With optB88-vdW, we obtain for Si in #139 (remark: doubtful) a mean magnitude of the group velocity on the Fermi surface of 16.78 10⁵ m/s. Calculations on Ge3Sn in Fm-3m with GGA-PBEsol (remark: doubtful) yield a mean magnitude of the group velocity on the Fermi surface of 10.98 10⁵ m/s.